Computed values

α-cristobalite SiO2(101) with 4.9 single silanols per nm², band of the O-H stretch of hydrogen-bonded OH bonded to Si (the higher in wavenumber of 2 such; one mode per cell) at the reacting site after the step Hf-O-H* + ZnEt2 → Hf-O-ZnEt* + C2H6 (earlier: HfCl4 binds at O-H and loses Cl as HCl, then H2O replaces the grafted group's Cl with OH, releasing HCl (three times)), 1.6 nm² cell
functional: r²SCAN+rVV10
remark: not checked against measurements; the product may have lower forms
infrared intensity (per cell, field normal to the surface): 140 km/mol